Simulation summary

HSE06-D3(BJ)//r2SCAN+rVV10 gives the reaction AsH3(g) → AsH2* + H* (dissociative adsorption) at the two atoms of one dimer (bare Ge and bare Ge) on clean Si0.5Ge0.5(001)-2×1, strained to the lattice of Si (−2.0%) (2.36 nm² cell) (remark: not checked against measurements; one random arrangement of the alloy) an E_ads of the unreacted molecule (negative = bound) of -1.04 eV and a reaction energy relative to the separated reactants of -1.84 eV.

r2SCAN+rVV10 predicts that the reaction Hf-O-H* + Sn(NMe2)4 → Hf-O-Sn(NMe2)3* + HNMe2 (next cycle's ligand exchange; following O-H* + HfCl4 → O-HfCl3* + HCl and then O-HfCl3* + H2O → O-HfCl2(OH)* + HCl and then O-HfCl2(OH)* + H2O → O-HfCl(OH)2* + HCl and then O-HfCl(OH)2* + H2O → O-Hf(OH)3* + HCl; the grafted Hf is bonded to one O and one OH of the surface) on α-cristobalite SiO2(101) with 4.9 single silanols per nm² (1.63 nm² cell) (remark: not checked against measurements) has an E_ads of the unreacted molecule (negative = bound) of -1.67 eV, an overall reaction energy, from separated reactants to separated products of -1.18 eV, a reaction energy from separated reactants to separated products, best site found of -1.42 eV, a ΔE_rxn from the separated reactants to the adsorbed products, prior to desorption of -2.43 eV and an E_des of the gaseous product of 1.25 eV.

RPBE//r2SCAN+rVV10 predicts that the reaction N-HfCl(NH2)2* + NH3 → N-Hf(NH2)3* + HCl (co-reactant's ligand exchange; following N-H* + HfCl4 → N-HfCl3* + HCl and then N-HfCl3* + NH3 → N-HfCl2(NH2)* + HCl and then N-HfCl2(NH2)* + NH3 → N-HfCl(NH2)2* + HCl; the grafted Hf is bonded to one N and three NH2 of the surface) on (0001) surface of β-Si3N4 covered by 6.0 NH2 and 6.0 NH per nm² (1.50 nm² supercell) (remark: not checked against measurements) has an E_ads of the unreacted molecule (negative = bound) of -0.18 eV, an overall reaction energy, from separated reactants to separated products of 1.50 eV, a ΔE_rxn from the separated reactants to the adsorbed products, prior to desorption of 0.23 eV and an E_des of the gaseous product of 1.27 eV.

rev-vdW-DF2//r2SCAN+rVV10 predicts that the ligand transfer O* + MoF6 → O-MoF5* + F*, which hands F to a top Al atom (originally bonded to 3 O) on unmodified α-Al2O3(0001) surface (1.37 nm² supercell) (remark: not checked against measurements) has an adsorption energy E_ads prior to reaction, with negative values for exothermic adsorption of -2.04 eV.

rev-vdW-DF2//r2SCAN+rVV10 gives the reaction EtSH → SEt* + H* (dissociative adsorption) on Cu(111) clean surface (0.88 nm² supercell) (remark: not checked against measurements) an E_ads of the unreacted molecule (negative = bound) of -0.73 eV, a reaction energy relative to the separated reactants of -1.15 eV and a reaction energy relative to the separated reactants, product at the best site found of -1.28 eV.

HSE06-D3(BJ)//r2SCAN+rVV10 gives the etch step (*Si)2(*SiCl)SiCl + H(g) → (*Si)2SiHCl + *SiCl• (H• breaking the Si-Si dimer bond) on Si(100)-(2×1), with one Cl on each dimer atom (1.18 nm² cell) (remark: not checked against measurements) an adsorption energy E_ads prior to reaction, with negative values for exothermic adsorption of -0.03 eV and a reaction energy from the separated reactants to the product of -1.22 eV.

HSE06-D3(BJ)//r2SCAN+rVV10 predicts that the reaction O-Zr(NMe2)3* + H2O → O-Zr(NMe2)2(OH)* + HNMe2 (co-reactant's ligand exchange; following O-H* + Zr(NMe2)4 → O-Zr(NMe2)3* + HNMe2; the grafted Zr is bonded to two O of the surface) on hydroxylated monoclinic-phase ZrO2 (-111), bridging OH site density 4.5 per nm² (1.33 nm² supercell) (remark: not checked against measurements) has an E_ads of the unreacted molecule (negative = bound) of -1.18 eV, an overall reaction energy, from separated reactants to separated products of -0.65 eV, a reaction energy from separated reactants to separated products, best site found of -0.75 eV, a ΔE_rxn from the separated reactants to the adsorbed products, prior to desorption of -0.81 eV and an E_des of the gaseous product of 0.16 eV.

RPBE//r2SCAN+rVV10 predicts that the reaction O-H* + WF6 → O-WF5* + HF (first ligand exchange) on amorphous InGaZnO4 with 6.9 OH per nm² (1.16 nm² cell) (remark: not checked against measurements; one patch of a glass that a learned potential made; other bonds change too) has an E_ads of the unreacted molecule (negative = bound) of -0.05 eV, an overall reaction energy, from separated reactants to separated products of -0.25 eV, a ΔE_rxn from the separated reactants to the adsorbed products, prior to desorption of -0.63 eV and an E_des of the gaseous product of 0.38 eV.